Calculated properties

With VASP (PBEsol, Makov-Payne), we obtain for 3-fold coordinated V_O with a neighboring Mg atom in HfO2 for Δμ(O) = −2 eV (remark: Fermi level 2 eV below the conduction edge) a ΔE_form of 2.07 eV.